Simulation summary

| Crystal | Symmetry | Method | Result |
|---|---|---|---|
| C10H10Cl2CoN2O2 | C2/c | r2SCAN+rVV10 | size of the Co NMR quadrupolar coupling CQ 15.4 MHz; position of the highest-frequency peak in the cobalt NQR spectrum 3.20 MHz; main component Vzz of the EFG tensor at O 12.0 ×10²¹ V/m²; O-site field-gradient asymmetry parameter 0.83; size of the O NMR quadrupolar coupling CQ 7.45 MHz; position of the highest-frequency peak in the oxygen NQR spectrum 2.03 MHz |
| Ti2Pd2Au3 | C2/m | r²SCAN | size of the Pd NMR quadrupolar coupling CQ 31.4 MHz; position of the highest-frequency peak in the palladium NQR spectrum 9.20 MHz |
| Mo2YbKO8 | Pbcn | r²SCAN | size of the Mo NMR quadrupolar coupling CQ 4.69 MHz; position of the highest-frequency peak in the molybdenum NQR spectrum 1.36 MHz |
| Re2Tl3OBr10 | I4/mmm | r2SCAN+rVV10 | size of the O NMR quadrupolar coupling CQ 2.26 MHz; position of the highest-frequency peak in the oxygen NQR spectrum 0.677 MHz |
| Bi2BrF5 | Immm | r²SCAN | size of the Br NMR quadrupolar coupling CQ 149 MHz; position of the highest-frequency peak in the bromine NQR spectrum 75.8 MHz |
| Ga2PtI4Cl4 | C2/m | r2SCAN+rVV10 | size of the I NMR quadrupolar coupling CQ 1045 MHz; position of the highest-frequency peak in the iodine NQR spectrum 304 MHz |
| VRbCsSe3 | C2/m | r2SCAN+rVV10 | size of the Rb NMR quadrupolar coupling CQ 6.77 MHz; position of the highest-frequency peak in the rubidium NQR spectrum 3.74 MHz; main component Vzz of the EFG tensor at V 5.30 ×10²¹ V/m²; V-site field-gradient asymmetry parameter 0.65; size of the V NMR quadrupolar coupling CQ 6.67 MHz; position of the highest-frequency peak in the vanadium NQR spectrum 1.36 MHz |
| Ga2RhNiCa | I-4m2 | r²SCAN | size of the Ni NMR quadrupolar coupling CQ 0.870 MHz; position of the highest-frequency peak in the nickel NQR spectrum 0.435 MHz; main component Vzz of the EFG tensor at Rh 0.55 ×10²¹ V/m²; Rh-site field-gradient asymmetry parameter 0.00; main component Vzz of the EFG tensor at Ga -2.78 ×10²¹ V/m²; Ga-site field-gradient asymmetry parameter 0.09 |
| Co2CsAs2 | I4/mmm | r²SCAN | size of the Co NMR quadrupolar coupling CQ 16.5 MHz; position of the highest-frequency peak in the cobalt NQR spectrum 3.53 MHz; main component Vzz of the EFG tensor at As -3.90 ×10²¹ V/m²; As-site field-gradient asymmetry parameter 0.00; size of the As NMR quadrupolar coupling CQ 29.3 MHz; position of the highest-frequency peak in the arsenic NQR spectrum 14.7 MHz |
| Pd3CaAs | Imma | r²SCAN | size of the As NMR quadrupolar coupling CQ 33.9 MHz; position of the highest-frequency peak in the arsenic NQR spectrum 17.1 MHz |
| InVSc2C | P4/mmm | r²SCAN | size of the V NMR quadrupolar coupling CQ 16.9 MHz; position of the highest-frequency peak in the vanadium NQR spectrum 3.62 MHz; main component Vzz of the EFG tensor at In -4.03 ×10²¹ V/m²; In-site field-gradient asymmetry parameter 0.00; size of the In NMR quadrupolar coupling CQ 75.1 MHz; position of the highest-frequency peak in the indium NQR spectrum 12.5 MHz |
| C8H7NO2S | P21/c | r2SCAN+rVV10 | size of the S NMR quadrupolar coupling CQ 14.0 MHz; position of the highest-frequency peak in the sulfur NQR spectrum 7.04 MHz |